1. metallic rhodium (space group Fm-3m), point defect Ar_Rh: r²SCAN + defect scattering theory specific residual resistivity (dilute limit) 3.99 μΩ cm per at.%
2. InGaZnO4 in the amorphous state, In atom (bonded to 5 O and 1 H; to 5 O without the defect; 2.08 Å from the defect) at interstitial H (charge -1; as H on metal; nearest metals Zn at 1.8 Å, Ga at 1.8 Å, In at 2.1 Å, In at 2.7 Å and Zn at 3.1 Å): DFT-r2SCAN (remark: not checked against measurements; a learned potential made the glass; usually not the lowest form at this charge; without the cell's charged background, about 0.2 eV higher per unit of positive charge; with the core hole its sign may differ) initial-state chemical shift of the In 1s binding energy from its mean in the defect-free film 0.12 eV, initial-state chemical shift of the In 1s XPS binding energy from the same atom's defect-free value 0.18 eV
3. clean Si(001)-(2×1), reaction SiH2Cl2(g) → SiHCl2* + H* (dissociative adsorption) at neighbouring atoms of two dimers in one row (bare Ge and bare Ge), 2.36 nm² cell: transition-state theory on rev-vdW-DF2//r²SCAN+rVV10 (remark: r2SCAN+rVV10 missed its lab check on barriers; a state with two lone dangling bonds may have a lower, spin-polarized form) log10 of the rate in s⁻¹ per unoccupied site for gas-phase reactant at 1 Torr crossing the barrier at 400 °C 0.5, log10 of the rate in s⁻¹ per unoccupied site for gas-phase reactant at 1 Torr crossing the barrier at 600 °C 0.8, log10 of the rate in s⁻¹ per unoccupied site for gas-phase reactant at 1 Torr crossing the barrier at 800 °C 0.9, log10 of the rate in s⁻¹ per unoccupied site for gas-phase reactant at 1 Torr crossing the barrier at 1000 °C 1.1, common logarithm of the rate constant in s⁻¹ for the adsorbed reactant to cross the barrier at 400 °C 8.4, common logarithm of the rate constant in s⁻¹ for the adsorbed reactant to cross the barrier at 600 °C 9.1
4. dissociation step *CH2C → *CH2 + *C on the (0001) facet of Ru: optB88-vdW//rev-vdW-DF2 (remark: the same calculation in rev-vdW-DF2 missed its lab check) activation energy from the adsorbed reactant 1.51 eV
5. a-In–Ga–Zn–O with cation ratio In:Ga:Zn = 1:3:6, O atom (bonded to 1 In and 2 Ga at 1.84 to 2.09 Å), defect-free, quenched sample 2: DFT-r2SCAN (remark: such values missed their lab check; a learned potential made the glass) C_Q (e²qQ/h) of ¹⁷O 4.99 MHz, quadrupolar asymmetry parameter η_Q 0.31
6. free-standing (111) slab of polar orthorhombic (Pca21) ZrO2 with 5 cation layers, polar axis c, with 3 HCl taken up on each face per 46 Å² cell: one-shot HSE06 on r²SCAN+rVV10 orbitals and geometries (remark: not checked against measurements; it may have no barrier to the lower form; sensitive to the arrangement of H; only metastable; the k-mesh can miss a band edge) bulk-referenced electron affinity (positive polarization face) 2.23 eV, depth of the bulk conduction band minimum below the vacuum level of the negative polar face 4.24 eV
7. gaseous SiMe2Cl, name: chlorodimethylsilicon: r²SCAN-D4//ωB97X-D3(BJ) (remark: not checked against measurements) IP_vert 7.90 eV, IP_ad 6.80 eV, vertical electron affinity 0.57 eV, anion vertical detachment energy 1.97 eV
8. hydroxylated monoclinic HfO2(-111), with 2.3 terminal OH and 2.3 bridging OH per nm², N atom (in C8H25N4Sn; bonded to 2 C and Sn) of reacted Sn(NMe2)4 (turned into C8H25N4Sn (with H from the slab, on Hf and O)), coverage 0.76 per nm²: PBEsol ΔSCF on r²SCAN+rVV10 geometries (remark: not checked against measurements; other products may be lower) nitrogen 1s binding energy minus that of nitrogen bonded to 2 carbon atoms and one tin atom in gaseous Sn(NMe2)4 -0.31 eV
9. β-gallia, point defect Cl_i, in the lowest form on its migration path: DFT-r2SCAN (remark: a rival form or path lies close; not checked against measurements) lowest principal value of the defect elastic dipole, q = +1, Fermi energy at the valence-band maximum (expansion positive) 15.0 eV, intermediate principal component of the defect elastic dipole in charge state +1, Fermi energy at the valence-band maximum, positive for a defect that expands the host 18.2 eV, P_max(q = +1, E_F = E_VBM), largest eigenvalue of the elastic dipole tensor (positive = expansion) 36.6 eV
10. low quartz (silicon dioxide), point defect C_Si, charge +1, spin 1/2, about C1 symmetry: PBEsol on HSE06 geometries summed spin population Σρ(C) 0.00 electrons, summed spin population Σρ(O) 1.01 electrons, summed spin population Σρ(Si) -0.01 electrons
11. gaseous Ta(OH)2, name: dihydroxotantalum: binary-encounter-Bethe (BEB) theory on Hartree-Fock orbitals with an ωB97M-V threshold (remark: not checked against measurements; Hartree-Fock's electronic state may differ from DFT's; a ground state's spin is unsure) Maxwell-averaged electron ionisation rate coefficient ⟨σv⟩ at T_e = 2 eV 8.9e-16 m³/s, Maxwell-averaged electron ionisation rate coefficient ⟨σv⟩ at T_e = 3 eV 4.5e-15 m³/s, Maxwell-averaged electron ionisation rate coefficient ⟨σv⟩ at T_e = 5 eV 2e-14 m³/s, Maxwell-averaged electron ionisation rate coefficient ⟨σv⟩ at T_e = 10 eV 7.7e-14 m³/s
12. amorphous Al2O3 bearing 7.2 fluorine atoms per square nanometer, W atom (bonded to 6 F, and to O of the surface) of intact adsorbed WF6, coverage 0.90 per nm²: HSE06 ΔSCF on r²SCAN+rVV10 geometries (remark: its lab check passed, but had no case like this; one small patch, and a learned potential made the glass; the surface is metastable, as it has a lower form; its calibration, in a metal, may not carry over; a bond of the surface opens; less sure, as electrons probably drifted into a level that the hole pulls down; functionals disagree widely; less sure for a transition metal in a compound) W 4f7/2 XPS binding energy referred to the vacuum level of the surface before adsorption and calibrated to a single measured peak 45.43 eV
13. gallium(III) arsenide, point defect v_Ga, in its lowest form at each charge: DFT-HSE06 lowest principal value of the defect elastic dipole, q = -1, Fermi energy at the valence-band maximum (expansion positive) -6.9 eV, intermediate principal component of the defect elastic dipole in charge state -1, Fermi energy at the valence-band maximum, positive for a defect that expands the host -6.8 eV, P_max(q = -1, E_F = E_VBM), largest eigenvalue of the elastic dipole tensor (positive = expansion) -2.1 eV
14. N(CH3)3 on Al/Ni-terminated NiAl(110): r²SCAN+rVV10//rev-vdW-DF2 (remark: the same calculation in rev-vdW-DF2 missed its lab check) adsorption energy (negative values indicate binding) -1.10 eV, formation energy relative to CH4(g), NH3(g) and H2(g) 1.86 eV
15. surface step CH2CCH2* + O* → CH2CCH* + OH* on the (211) face of iridium: harmonic transition-state theory on r²SCAN+rVV10//rev-vdW-DF2 (remark: the same calculation in rev-vdW-DF2 missed its lab check on barriers) lg(k_f/s⁻¹) at 200 °C, site-normalised, unit coverages -4.6, lg(k_f/s⁻¹) at 300 °C, site-normalised, unit coverages -1.4, lg(k_f/s⁻¹) at 400 °C, site-normalised, unit coverages 0.9, base-10 logarithm of the per-site reverse rate constant in s⁻¹ at 300 °C and unit coverages -4.7
16. gaseous AlPhCl2⁻, doublet, anion of: dichloro(phenyl)aluminium: ωB97X-D3(BJ) Hirshfeld charge of the aluminum atom 0.14 e, Hirshfeld charge on the phenyl ligand -0.43 e, per-atom Cl Hirshfeld charge -0.35 e, net Hirshfeld spin population at the Al site 0.74, Hirshfeld spin population on the phenyl ligand 0.12, Hirshfeld spin population on each Cl atom 0.07